Calculated properties

When 6H-CdI₂ (space group P3m1) is calculated with PBE+D3(BJ), the calculated band gap is 2.22 eV. In the lab, CdI2 (phase not stated) shows a band gap of 3.1 eV (bulk).